Computed values

| compound | symmetry | theory | NN Os–O separation [Å] | NN Rb–O separation [Å] |
|---|---|---|---|---|
| RbOs2O8 | P-1 | r2SCAN+rVV10 | 1.72 | 2.88 |